Calculated properties

DFT-HSE06 run on β-gallium sesquioxide in C2/m, No. 12, pair made of an In substitutional on Ga and an O vacancy defect, charge +1, spin 1/2, on the Ga site with 4 O at a mean 1.84 Å and the O site with 3 Ga at a mean 1.91 Å, about Cs symmetry, nucleus: In with 3 O at 2.05 to 2.07 Å, part of the defect and with the most spin (remark: this charge is never the stable one; the isotropic part lacks core polarization) finished: smallest-magnitude principal value of the ¹¹⁵In hyperfine tensor = 4477 MHz, intermediate-magnitude principal value of the ¹¹⁵In hyperfine tensor = 4482 MHz, largest-magnitude principal value of the ¹¹⁵In hyperfine tensor = 4839 MHz